Calculated properties

Task: estimate the r2SCAN result for Ca2RuF8 (C2/m, monoclinic).
Answer: dE_g/dP -3.5 meV/GPa, calculated bandgap volume deformation potential αV 0.26 eV, calculated change in the smallest direct energy gap per unit volumetric strain 0.20 eV, log-log slope of magnetic moment versus volume 0.05 and bulk modulus B 72.8 GPa

Q: What does r2SCAN give for Sr2Ca2Pd15 (R-3m, rhombohedral)?
A: The Sr 4d projected DOS at the Fermi level (states/eV per Sr atom) is 0.16, the Ca 3d projected DOS at the Fermi level (states/eV per Ca atom) is 0.11 and the Pd 4d projected DOS at the Fermi level (states/eV per Pd atom) is 0.99.

Q: What does r2SCAN+U shifted to the HSE06 gap give for NaCeMnWO6 (R3m, rhombohedral)?
A: The n(0) is 2.14, the high-frequency relative permittivity is 4.59, the 589 nm refractive index is 2.24, the birefringence Δn at long wavelengths is 0.039, the Δn(589 nm) is 0.036 and the photon energy hν at the 1 per micron onset of direct absorption is 2.73 eV.

Task: estimate the r2SCAN result for Ca2InVO6 (P21/c, monoclinic).
Answer: 2p orbital population per O atom (occupied states) 5.0 and centroid of the occupied O 2p PDOS (E_VBM = 0) -1.79 eV

Q: What does r2SCAN give for DyCuSn (P63/mmc, hexagonal)?
A: The stiffness matrix element C11 is 177 GPa, the stiffness matrix element C12 is 69.3 GPa, the stiffness matrix element C13 is 51.5 GPa, the stiffness matrix element C33 is 91.2 GPa and the stiffness matrix element C44 is 57.5 GPa.

Q: What does r2SCAN give for NaCuH3 (P-1)?
A: The avg. Bader vol. (Na) is 11.1 Å^3, the avg. Bader vol. (Cu) is 19.1 Å^3 and the avg. Bader vol. (H) is 11.8 Å^3.

Q: What does r2SCAN give for Sr2Rh2Zn3 (C2/m, monoclinic)?
A: The ε2^inter(0.5 eV) is 90, the ε2^inter(0.75 eV) is 50, the ε2^inter(1 eV) is 26, the ε2^inter(1.25 eV) is 20, the ε2^inter(1.5 eV) is 16 and the ε2^inter(2 eV) is 11.

Q: What does r2SCAN shifted to the HSE06 gap give for CaSn2O2(PO4)2 (Fddd, orthorhombic)?
A: The n(0) is 1.75, the high-frequency relative permittivity is 3.06, the 589 nm refractive index is 1.77, the birefringence Δn at long wavelengths is 0.008, the Δn(589 nm) is 0.008 and the Abbe no. is 53.

Task: estimate the r2SCAN+rVV10 result for C5H7CdCl2NO2 (P212121, orthorhombic).
Answer: energy above hull (E_hull) 251 meV per atom, atomization energy per atom 4.31 eV atom⁻¹ and volumetric mass density 2.26 g cm⁻³

Q: What does r2SCAN give for NbNi6Cu (P-6m2, hexagonal)?
A: The NN Ni–Ni separation is 2.45 Å, the closest Ni–Cu contact distance is 2.51 Å and the closest Nb–Ni contact distance is 2.54 Å.

Q: What does r2SCAN+rVV10 give for Rb2Ag2ZrSe4 (C222)?
A: The avg. Bader vol. (Rb) is 28.9 Å^3, the avg. Bader vol. (Ag) is 23.3 Å^3, the avg. Bader vol. (Zr) is 14.9 Å^3 and the avg. Bader vol. (Se) is 36.4 Å^3.

Task: estimate the r2SCAN with spin–orbit coupling result for AuSeO3 (P-1, triclinic).
Answer: spin splitting of the valence band 0.00 meV, coefficient α of the SOC-induced valence-band spin splitting 0.00 eV Å, SOC-induced conduction-band spin splitting 0.00 meV and spin-splitting parameter α of the conduction band 0.00 eV Å

Task: estimate the r2SCAN+U result for Sr4Ti3NbO12 (Im-3m, cubic).
Answer: modulus of rigidity 114 GPa, Young's modulus E 284 GPa, Poisson's ratio (μ) 0.25, volumetric mass density 5.27 g cm⁻³, bulk modulus B 187 GPa and universal elastic anisotropy index 0.03

Task: estimate the r2SCAN result for Mg2Rh5AgB2 (P4/mbm, tetragonal).
Answer: resistivity × MFP, worst axis 36.9 ×10⁻¹⁶ Ω m²

Task: estimate the r2SCAN result for Zr3TaN4 (R-3m, rhombohedral).
Answer: Zr 4d projected DOS at the Fermi level (states/eV per Zr atom) 0.51, Ta 5d projected DOS at the Fermi level (states/eV per Ta atom) 0.60 and N 2p projected DOS at the Fermi level (states/eV per N atom) 0.12

Task: estimate the r2SCAN result for Ca2Cu3ZnGe4 (P-4m2).
Answer: zz component of the Ca electric-field-gradient tensor in its principal axis system 1.40 ×10²¹ V/m², ηQ(Ca) 0.22, Ca quadrupolar coupling magnitude 1.38 MHz, max. NQR freq. (Ca) 0.295 MHz, zz component of the Zn electric-field-gradient tensor in its principal axis system -1.34 ×10²¹ V/m² and ηQ(Zn) 0.00

Task: estimate the r2SCAN result for Mg3WN3 (Cmcm, orthorhombic).
Answer: ε2^inter(0.5 eV) 0.22, ε2^inter(0.75 eV) 1.6, ε2^inter(1 eV) 4.5, ε2^inter(1.25 eV) 5.5, ε2^inter(1.5 eV) 6.8 and ε2^inter(2 eV) 7.0

Q: What does r2SCAN with spin–orbit coupling give for Na(H3PO4)(HSO4) (P21)?
A: The spin splitting of the valence band is 0.00 meV and the SOC-induced conduction-band spin splitting is 0.00 meV.

Q: What does r2SCAN give for La2IrPd3Ga4 (P-4m2, tetragonal)?
A: The K0 is 115 GPa.

Q: What does HSE06 give for Sr2Ca2P2O (I4/mmm, tetragonal)?
A: The calculated lowest direct bandgap is 1.88 eV and the calculated fundamental gap including spin–orbit effects is 1.85 eV.

Task: estimate the r2SCAN result for K3Ho(PO4)2 (P21/m, monoclinic).
Answer: formation energy from the elements -2.84 eV atom⁻¹

Task: estimate the r2SCAN+U result for Y2CrSbO7 (Imma).
Answer: formation energy from the elements -2.97 eV atom⁻¹

Q: What does r2SCAN+rVV10 give for C6H5BKN3 (P-1, triclinic)?
A: The stiffness matrix element C24 is 1.1 GPa, the stiffness matrix element C25 is -0.5 GPa, the stiffness matrix element C26 is 0.9 GPa, the stiffness matrix element C34 is 2.2 GPa, the stiffness matrix element C35 is 0.2 GPa and the stiffness matrix element C36 is 0.7 GPa.

Task: estimate the r2SCAN+U result for Fe6OF11 (Amm2, orthorhombic).
Answer: electron effective mass along [100] 16 m0